Calculated properties

[HSE06] diamond-cubic Ge (Fd3̄m, No. 227), vacancy–F complex (Va(Ge)–Fᵢ), at the measured lattice, charge 0, spin 1/2, about Cs symmetry, nucleus: Ge with 4 Ge at 2.44 to 2.47 Å, 6.08 Å from the atom with the most spin, mean of 2 alike (remark: sensitive to the k-mesh; the isotropic part lacks core polarization): isotropic ⁷³Ge hyperfine constant = -15.4 MHz, ⁷³Ge anisotropic hf coupling A_aniso (A∥ = A_iso + 2A_aniso) = -0.70 MHz